First-principles data

[DFT-PBEsol] L12 Fe₃Ge, Si incorporated on the Ge sublattice, 25% Si substitution: a-axis lattice constant = 3.583 Å, mean distance between the dopant and its 12 nearest neighbours = 2.516 Å, change in average atomic volume = -1.211 %
[PET-OMat-S (machine-learned potential)] BaCaMg₂P₂H₂ (Imma): cell volume per atom = 20.1 A^3/atom
[DFT-r2SCAN] YTi₂Pd₉ (P4/mmm), Cu incorporated on the Pd sublattice (site 4 of 4), 1/18 substitution: energy of substitution = 0.77 eV
[PET-OMat-S+D3(BJ) (machine-learned potential)] Ga2TeSe2 (P1): polycrystalline transverse sound velocity = 2.005 km s⁻¹, Debye temperature from elastic constants = 221.3 K